PBEsol run on orthorhombic Co₃La₂(110) slab (space group Cmce), 6.4 Å thick layer finished: work function = 3.10 eV